Computed values

compound; method; remark; E_ads relative to the isolated atom, incorporated or surface-restructured configuration [eV]
isolated W adatom on Cu(111) whose top layer contains Bi at a fraction of 1/4; r2SCAN+rVV10; "this method missed its lab check on metal adatoms; functionals disagree on its spin; the added element's arrangement is assumed; one such structure, met by chance"; -5.332